{"formula": "Si", "sg": "Ia-3", "case": "+1.5% biaxial strain in the (001) plane", "xc": "PET-MAD-S 1.6 (machine-learned potential)", "E_strain [meV/atom]": 4.953, "mean in-plane normal stress in the tension-positive convention [GPa]": 2.810}
{"formula": "Sn₂Ni₃Mn₃", "sg": "Amm2", "case": "(001) biaxial strain, ε = +1.2%", "xc": "SevenNet-l3i5 (machine-learned potential)", "cell volume per atom [Å³ per atom]": 13.9}